Simulation summary

formula & space group & case & theory & remark & result \\
\hline
diffusion of N_i along the (101) twin interface in TiSi$_2$ (Strukturbericht C54) & - & with a the shortest axis and c the longest & RPBE & not checked against measurements & migration barrier (along [010]) 1.47 eV; migration barrier (along [-101]) 1.29 eV; migration barrier in the easiest direction minus the bulk's 0.47 eV; migration barrier in the easiest direction minus the bulk's, plus the segregation energy 0.08 eV \\
tantalum nitride (TaN) & P$\bar{6}$m2, hexagonal & vanadium hopping between interstitial positions & r²SCAN & not checked against measurements & migration barrier (within the (001) plane) 2.92 eV; migration barrier (in all three dimensions) 3.20 eV; solution energy at the highest saddle (against bulk V) 12.54 eV \\
diffusion of the interstitial C along the Σ7 (321)[-111] symmetric tilt grain boundary in CsCl-type NiAl & - & - & RPBE & not checked against measurements & migration barrier (along [-111]) 0.89 eV; migration barrier (along [1-45]) 1.89 eV; migration barrier in the easiest direction minus the bulk's 0.49 eV; migration barrier in the easiest direction minus the bulk's, plus the segregation energy -0.98 eV \\
zirconium boride (ZrB$_2$) & P6/mmm, hexagonal & magnesium diffusing by the vacancy mechanism, occupying the Zr lattice site, associated with a missing Zr atom & RPBE on r2SCAN geometries & not checked against measurements; activation energies built on it missed their lab check & migration barrier (within the (001) plane) 5.10 eV; upper bound on the migration barrier (in all three dimensions) 7.94 eV; top of the highest hop in which the guest moves (above the lowest guest-vacancy pair) 2.13 eV \\
MoC & P-6m2 & Au migration by the interstitial mechanism & PBEsol on r2SCAN geometries & not checked against measurements & migration barrier (within the (001) plane) 2.49 eV; upper bound on the migration barrier (in all three dimensions) 3.84 eV; solution energy at the highest saddle (against bulk Au) 13.64 eV; energy of the true interstitial above the lowest form, where it takes a host atom's site 2.07 eV; migration barrier as a true interstitial, never resting on a host atom's site 4.26 eV \\
titanium aluminum nitride (Ti$_2$AlN) & P6$_3$/mmc, hexagonal & yttrium diffusing by the vacancy mechanism, occupying the Al lattice site, associated with a missing Al atom & r²SCAN & not checked against measurements; an upper bound; activation energies built on it missed their lab check & migration barrier (within the (001) plane) 0.91 eV; top of the highest hop in which the guest moves (above the lowest guest-vacancy pair) 0.09 eV \\
tungsten silicide (WSi$_2$) & I4/mmm, tetragonal & palladium diffusing by the vacancy mechanism, occupying the Si lattice site, associated with a missing Si atom & optB86b-vdW on r2SCAN geometries & not checked against measurements; activation energies built on it missed their lab check & migration barrier (within the (001) plane) 0.45 eV; upper bound on the migration barrier (in all three dimensions) 2.11 eV; top of the highest hop in which the guest moves (above the lowest guest-vacancy pair) 0.20 eV \\
titanium silicide (TiSi) & Pnma, orthorhombic & scandium diffusing by the vacancy mechanism, Ti-site substitution plus Ti vacancy, b < c < a cell convention & PBEsol on r2SCAN geometries & not checked against measurements; activation energies built on it missed their lab check & migration barrier (along [010]) 3.22 eV; upper bound on the migration barrier (in all three dimensions) 3.69 eV; top of the highest hop in which the guest moves (above the lowest guest-vacancy pair) 3.15 eV \\
NbN & P-6m2 & Ir migration by the vacancy mechanism, on N's site, paired with a vacancy of N & PBEsol on r2SCAN geometries & not checked against measurements; activation energies built on it missed their lab check & migration barrier (within the (001) plane) 3.23 eV; upper bound on the migration barrier (in all three dimensions) 4.10 eV; top of the highest hop in which the guest moves (above the lowest guest-vacancy pair) 3.23 eV \\
NiSi2 & Fm-3m & K migration by the vacancy mechanism, on Si's site, paired with a vacancy of Si & optB86b-vdW on r2SCAN geometries & not checked against measurements; activation energies built on it missed their lab check & migration barrier (in all three dimensions) 2.17 eV; top of the highest hop in which the guest moves (above the lowest guest-vacancy pair) 2.17 eV \\